Calculations on a film of CsF(100) [Fm-3m] on SrZrO3(100) [Pm-3m] with r2SCAN+rVV10 with HSE06 band edges yield a band offset VBM(CsF) − VBM(SrZrO3) of -2.51 eV and a band offset CBM(CsF) − CBM(SrZrO3) of -0.0175 eV.
With r2SCAN+rVV10 with HSE06 band edges, we obtain for a film of LiCl(100) [Fm-3m] on MgS(100) [Fm-3m] a band offset VBM(LiCl) − VBM(MgS) of -2.49 eV and a band offset CBM(LiCl) − CBM(MgS) of 1.57 eV.
With r2SCAN+rVV10 with HSE06 band edges, we obtain for a film of KF(100) [Fm-3m] on MgS(100) [Fm-3m] a band offset VBM(KF) − VBM(MgS) of -5.08 eV and a band offset CBM(KF) − CBM(MgS) of -0.515 eV.
With r2SCAN+rVV10 with HSE06 band edges, we obtain for a film of MgCl2(0001) [P-3m1] on InPS4(100) [I-4] a band offset VBM(MgCl2) − VBM(InPS4) of -1.56 eV and a band offset CBM(MgCl2) − CBM(InPS4) of 1.98 eV.
Calculations on a film of Ga2O3(100) [C2/m] on Si3N4(10-10) [P31c] with r2SCAN+rVV10 with HSE06 band edges yield a band offset VBM(Ga2O3) − VBM(Si3N4) of -1.27 eV and a band offset CBM(Ga2O3) − CBM(Si3N4) of -3.25 eV.
With r2SCAN+rVV10 with HSE06 band edges, we obtain for a film of LiF(100) [Fm-3m] on MgSe(100) [Fm-3m] a band offset VBM(LiF) − VBM(MgSe) of -5.64 eV and a band offset CBM(LiF) − CBM(MgSe) of 3.67 eV.
Calculations on a film of ZrSe2(0001) [P-3m1] on Si(111) [Fd-3m] with r2SCAN+rVV10 with HSE06 band edges yield a band offset VBM(ZrSe2) − VBM(Si) of 0.278 eV and a band offset CBM(ZrSe2) − CBM(Si) of 0.00804 eV.
With r2SCAN+rVV10 with HSE06 band edges, we obtain for R-3c AlF3(01-12) on I-42m Zr3GeO8(001) a band offset VBM(AlF3) − VBM(Zr3GeO8) of -1.97 eV and a band offset CBM(AlF3) − CBM(Zr3GeO8) of 3.06 eV.